Computed values

crystal, system, functional, remark, binding energy (positive if bound) relative to 2 free H atoms (charge +2 before and after) [eV]
V_In + 2 H near the a-HfO₂/a-In₃GaZn₂O₈ interface, 3.2 Å into the amorphous In3GaZn2O8 from interface 1, r²SCAN, one site in one model; includes a wider rearrangement of the stack; a broken-symmetry spin state; not checked against measurements, 8.62